* alpha-quartz SiO2 (space group P3_221), complex formed by sulfur at the oxygen position and zirconium at the silicon position, charge +3, C1 symmetry, local vibrational mode: the only one, mainly a stretch of O-S, in a phonon gap: r2SCAN (remark: its lab check passed, but had no case like this; may lie within the host's longitudinal optical band) mode frequency (harmonic) 891 cm⁻¹, ω_harm (³²S → ³⁴S at the defect S atom) 885 cm⁻¹